r²SCAN run on zinc-blende BePo (F-43m) finished: highest polar LO phonon frequency = 459 cm⁻¹
r²SCAN run on BaLaF5 (P4/mmm) finished: highest polar LO phonon frequency = 425 cm⁻¹
r2SCAN+U and HSE06 run on Ni2ZrSnO6 (R3) finished: highest polar LO phonon frequency = 719 cm⁻¹
r²SCAN run on CN (Pnnm) finished: highest polar LO phonon frequency = 1413 cm⁻¹